Calculated properties

When a (11-20)-oriented surface of trigonal VMnRbBr6 [P312] (13.3 Å thick film) is calculated with vdW-DF-cx (remark: doubtful), the WF is 5.42 eV.